Simulation summary

* Hf$_{4}$ZrS$_{6}$Se$_{4}$ [#156]: BEEF-vdW average volume per atom 25.6 Å3/atom
* Na$_{2}$Ga$_{2}$O$_{2}$SSe [#6], (001) plane strained biaxially by +1%: r²SCAN computed bandgap 2.93 eV
* V2FeNi9 [Immm]: MACE-MPA-0 (machine-learned potential) incompressibility 212 GPa
* MgAuPtAl [#216]: OFR2 average volume per atom 15.4 Å3/atom
* NaNCO [#148]: vdW-DF3-opt1 average volume per atom 17.5 Å3/atom
* KTlPb$_{2}$Br$_{6}$ [#146]: DD-r²SCANH computed bandgap 4.10 eV
* Mg$_{2}$PdO$_{4}$ [#65]: MACE-MPA-0 (machine-learned potential) average volume per atom 11.4 Å3/atom
* TiGaAl [#129]: GGA-PBEsol lowest optical phonon frequency at Γ (imaginary shown as negative) 93.93 1/cm, phonon-limited in-plane resistivity ρ$_{ab}$ at 300 K 32.17 uOhm cm, phonon-limited resistivity along the c axis at 300 K 26.46 uOhm cm, λ$_{ep}$ 0.339, 300 K electron mean free path 6.201 nm
* AgZn2AlTe4 [I-42m]: HSE computed bandgap 2.02 eV
* WC-type MoN: r²SCAN lowest optical phonon frequency at Γ (imaginary shown as negative) 497.5 1/cm
* TaWB [Cmcm]: r²SCAN electrical resistivity at 300 K 13.2 uOhm cm
* B11 TiAg [#129]: GGA-PBEsol electrical resistivity at 300 K 10.8 uOhm cm
* ordered AlP$_{0.75}$As$_{0.25}$ [#166]: LDA lowest optical phonon frequency at Γ (imaginary shown as negative) 90.72 1/cm
* RuCo2Ag [P3m1]: MACE-MPA-0 (machine-learned potential) (remark: without LO-TO splitting) highest phonon wavenumber at q = 0 (without LO–TO splitting) 217 1/cm
* BaBiS3 [Imma]: MS2 DOS near E$_{F}$ (about ±0.2 eV) 0.431 states/eV per atom
* LaIrAl$_{5}$ [#123]: N12-SX DOS near E$_{F}$ (about ±0.2 eV) 0.185 states/eV per atom
* Si$_{7}$C [#38]: r²SCAN DOS near E$_{F}$ (about ±0.2 eV) 0.061 states/eV per atom
* Mn$_{2}$C [#58]: GGA-PBEsol DOS near E$_{F}$ (about ±0.2 eV) 1.230 states/eV per atom, near-E$_{F}$ spin polarization 40.86 %, largest local magnetic moment (spin contribution) 1.375 μ_B
* ZrRuFeSn [#216], +2.4% [110] uniaxial strain, lateral dimensions fixed: GGA-PBEsol DOS near E$_{F}$ (about ±0.2 eV) 0.184 states/eV per atom, average electron speed at the Fermi level 1.988 10⁵ m/s, elastic strain energy 8.963 meV/atom, stress along the uniaxial loading direction (positive for tension) 7.446 GPa
* Cu$_{2}$As [#225], at the lattice parameters of Rh$_{2}$As: r²SCAN DOS near E$_{F}$ (about ±0.2 eV) 0.395 states/eV per atom, average electron speed at the Fermi level 7.952 10⁵ m/s
* alpha-As, uniaxial strain ε = -3% along [11$\bar{2}$0]: HSE06+D3(BJ) lowest optical phonon frequency at Γ (imaginary shown as negative) 185.0 1/cm
* ZrW3Ge2 [I4mm]: HSE computed bandgap 0.00 eV
* Cu2HgSnS2Te2 [C2]: r²SCAN theoretical density 6.231 g/cm3, mean distance to the closest neighbouring atom 2.436 Å, lattice parameter a 12.99 Å, lattice parameter b 5.903 Å, c 5.923 Å, lattice parameter β (conventional cell) 116.0 degrees
* BiSbO$_{4}$ [#88]: r²SCAN reciprocal of the direction-averaged inverse hole effective mass 1.426 m0